- CuTeTl (space group Pnma), temperature: 300: a constant relaxation time in r2SCAN with spin-orbit coupling undoped Seebeck coefficient at room temperature -121 μV/K
- InRhRuTi (space group R-3m), temperature: 300: a constant relaxation time in r2SCAN with spin-orbit coupling undoped Seebeck coefficient at room temperature -5 μV/K
- AlGeTbTe (space group P3m1), temperature: 300: a constant relaxation time in PBEsol with spin-orbit coupling undoped Seebeck coefficient at room temperature -31 μV/K
- HoCuPF (space group P4/nmm), temperature: 300: a constant relaxation time in r2SCAN with spin-orbit coupling undoped Seebeck coefficient at room temperature -35 μV/K